CuBO$_2$ in I$\bar{4}$m2 by r2SCAN+U → density ρ 5.19 g/cc, signed distance to the hull of all other phases (positive above) 161 meV per atom
CrF2 in P42/mnm by r2SCAN+U → density ρ 3.59 g/cc, signed distance to the hull of all other phases (positive above) 58 meV per atom; vs experiment: CrF2 (monoclinic, P21/c): density = 3.79 g/cm³
TaMo (101) in P4/nmm by DFT-r2SCAN → E$_{surf}$ 3.2 J/m²
Hf$_2$TiN$_3$ (110) in I4/mmm by DFT-r2SCAN → WF 2.2 eV
CdZnSi2P4 in I-4 by an optimally tuned hybrid (PBE-based) → tuned amount of Fock exchange in the short range 22.9 %, mean-square spread of the Wannier orbital chosen for optimal tuning 3.00 Å²
Pb$_2$FeNbO$_6$ in R3 by PBEsol+U → highest longitudinal piezoelectric stress constant 8.72 C m⁻², maximum longitudinal piezoelectric voltage coefficient 64.6 mV m/N, hydrostatic piezoelectric charge coefficient 41.5 pC/N, highest piezoelectric coupling k² for thickness-longitudinal vibration 34.8 %, maximum thickness-shear electromechanical coupling coefficient k² 55.6 %, max. clamped-film piezoelectric constant e31,f 10.97 C m⁻²
K$_3$CuO$_3$ in P$\bar{1}$ by r2SCAN+U → formation enthalpy -1.2 eV/atom
Pd$_5$Cu$_2$In$_2$ (001) in Cmcm by DFT-r2SCAN → E$_{surf}$ 1.4 J/m²
ordered AgTa$_{0.5}$Nb$_{0.5}$O$_3$ in R3 by r2SCAN with independent particles and HSE06's gap, where absorption reaches 1 per μm (remark: by direct transitions alone, 0.08 eV above the indirect gap) → photon energy at which the absorption coefficient reaches 1 μm⁻¹ 3.67 eV
Ca$_3$GaO in Pm$\bar{3}$m by DFT-r2SCAN → density ρ 3.15 g/cc, signed distance to the hull of all other phases (positive above) 14 meV per atom, cohesive energy 3.90 eV/atom, density of states at the Fermi level 0.31 per eV per atom
Cd4SeS3 in P-43m by DFT-HSE06 → theoretical E$_{gap}$ 1.9 eV
CaTe$_2$ (201) in Pa$\bar{3}$ by r2SCAN+rVV10 → E$_{surf}$ 0.6 J/m²
2H-MoS2 in P63/mmc, carriers: electrons by a thermal average over PBEsol's bands (fitted to HSE06's, with spin-orbit coupling) → electron conductivity effective mass (HSE06) 0.638 mₑ
La2O2(O2) in Immm by DFT-r2SCAN → density ρ 5.73 g/cc, signed distance to the hull of all other phases (positive above) 78 meV per atom, cohesive energy 6.27 eV/atom
alpha-NbO2 in I41/a by r2SCAN+rVV10 → formation enthalpy -2.8 eV/atom; vs experiment: formation enthalpy = -796.2 kJ/mol (298 K)
HgCd3Sb3As2P3 in P1, (21-1) surface by DFT-r2SCAN (remark: may be polar) → E$_{surf}$ 0.5 J/m²
CuAl2 in Cmce by DFT-r2SCAN → ρ(300 K) for 8 nm × 8 nm wire (r2SCAN, SOC-corrected where applicable) 22.9 μΩ-cm, electron Drude lifetime τ$_D$ at T = 300 K from r2SCAN, with spin–orbit correction if any 10.5 fs, r2SCAN Ziman electron-phonon resistivity at 77 K, SOC-corrected where applicable 1.90 μΩ-cm, unscreened plasma frequency (r2SCAN, spin-orbit corrected where applicable) 6.61 eV, phonon-limited TCR at 300 K (r2SCAN, including any SOC correction) 0.358 % per K, resistivity anisotropy ρ$_{max}$/ρ$_{min}$ (r2SCAN, with any spin-orbit correction) 1.94
Cs2I3O8(IO3) in P21 by HSEsol → theoretical E$_{gap}$ 4.3 eV
Mg$_4$Cd$_2$SeS$_5$ in P3m1, temperature: 300 by DFT-r2SCAN → maximum directional lattice thermal conductivity at 300 K from the Boltzmann transport equation with r2SCAN 11.97 W/m·K, κ$_L$ (avg., isotopically pure, 300 K, r2SCAN-BTE) 9.35 W/m·K, relative weight of four-phonon processes in the scattering of heat-conducting phonons at 300 K (r2SCAN Boltzmann transport) 16.8 %, cutoff MFP giving half of the total lattice thermal conductivity at 300 K by the BTE with the r2SCAN meta-GGA 35.1 nm, r2SCAN-BTE κ$_l$ ∥ a at 300 K 11.97 W/m·K, b-axis lattice thermal conductivity at 300 K from the Boltzmann transport equation with r2SCAN 11.97 W/m·K
In$_3$PO$_4$ in P6$_3$ by r2SCAN+rVV10 → density ρ 5.29 g/cc, signed distance to the hull of all other phases (positive above) 66 meV per atom, cohesive energy 4.53 eV/atom
Cs$_{12}$Cu$_5$V$_6$O$_{24}$ in P$\bar{1}$, temperature: 300 by Boltzmann equation in r2SCAN+U → average phonon linewidth-to-frequency ratio at 300 K from the Boltzmann transport equation with r2SCAN+U 8.91 %
AcC$_2$ in I4/mmm by DFT-r2SCAN → modulus of rigidity 38 GPa, Young's modulus E 100 GPa
Zr$_4$Mo$_3$Re$_3$Tc$_2$ in P$\bar{6}$m2 by DFT-PBEsol → net magnetization 0.0 μ_B/atom
Y$_3$RhO in Pnma by DFT-r2SCAN → formation enthalpy -1.7 eV/atom